Simulation summary

compound  symmetry  case  functional  remark  result
GaN  F-43m, #216  Zn_Ga at the (111) intrinsic stacking fault, charge -1  HSE06 on r²SCAN geometries  not checked against measurements  dopant segregation energy at the site closest to the fault plane, taken from the side of the polar fault with the lower dopant energy, negative values meaning segregation is favored 0.105 eV; minimum segregation energy over sites near the planar fault, for the side of the polar fault on which the defect has the lower energy, negative if bound to the fault -0.010 eV
NiAl  Pm-3m, #221  cobalt on a nickel site at an antiphase domain boundary lying on (112), with a shift of 1/2[11-1]  PBEsol on r²SCAN geometries  not checked against measurements; this method finds another magnetic state  E_seg at the site nearest the fault plane, negative for binding 0.233 eV; segregation energy at the lowest-energy site near the fault (negative = bound) -0.031 eV